DFT (PBEsol) predicts that AuCu₃ in I4/mmm, #139 (+3% [001] uniaxial strain) has an electronic density of states near the Fermi level (within about 0.2 eV) of 0.280 states/eV per atom, a mean Fermi velocity ⟨vF⟩ of 10.39 10⁵ m/s, an energy relative to the unstrained structure of 3.004 meV atom⁻¹ and a uniaxial stress σ (positive in tension) of 2.675 GPa.
HSE12s predicts that CoPd₂ in C2/m, #12 (alternating spin-up and spin-down (010) planes) has a net magnetization of 0.00 Bohr magnetons per atom.
HSE06 hybrid DFT predicts that Ag₂HgSnS₂Se₂ in P1, #1 has a calculated VBM–CBM gap of 0.71 eV.
HSE06 hybrid DFT predicts that sodium oxide in P4₂/mnm, #136 has a calculated minimum vertical band gap of 2.370 eV.
r2SCAN meta-GGA gives BaZn₇O₈ in P3m1, #156 a volume of 13.1 Å^3/atom.
DFT (PBEsol) predicts that Ba₂HfSe₄ in I4/mmm, #139 has a ΔHf of -1.76 eV per atom.
PET-OMAD-S (machine-learned potential) gives Cd3InTa2Pd18 in I4mm a K0 of 169 GPa.
DFT (PBEsol) gives Sc₆CuGa₂ in P6̄2m, #189 a volume of 20.0 Å^3/atom.